DFT results

Ti2MoAlC2 [P3m1] was studied in GGA-PBEsol, where its volume equals 12 Å³/atom. Within GGA-PBEsol, Ba2Cu2CoO2Se2 [I4/mmm] is found to have a volume of 18 Å³/atom. TaNb3Mo3Pt [Pmmm] was studied in MACE-MPA-0 (machine-learned potential), where its shear modulus (VRH average) equals 81.03 GPa, its VRH Young's modulus equals 218.7 GPa, its maximum zone-centre vibrational frequency of the computational cell equals 229.7 cm-1, its mixing enthalpy with respect to Pmmm Nb4Mo3Pt and Pmmm Ta4Mo3Pt equals 1.735 meV atom⁻¹, its polycrystalline Poisson's ratio ν (Hill average) equals 0.349 and its longitudinal wave velocity of the polycrystalline aggregate equals 5.500 km/s. Within vdW-DF2, half-Heusler ZrPdGe [F-43m] is found to have an effective mass of electrons of 0.75 mₑ. CdZn3SeTe3 [Amm2] (+1% (010) biaxial strain, out-of-plane dimension fixed) was studied in r²SCAN (remark: doubtful), where its static ε_r equals 11. Within vdW-DF3-opt2, YPdP [P63/mmc] (remark: without LO-TO splitting) is found to have a highest optical phonon frequency at Γ of 316 cm-1. Within vdW-DF, NiAu2CuSn2 [Immm] (at 8 gigapascals) is found to have an electronic density of states near the Fermi level (within about 0.2 eV) of 0.438 states/eV per atom. Within rigid-ion Morse (force field), rock-salt SrO [Fm-3m] (+2.4% shear strain between [001] and [110]) is found to have an energy relative to the unstrained structure of 0.870 meV atom⁻¹ and a shear stress component of 0.682 GPa.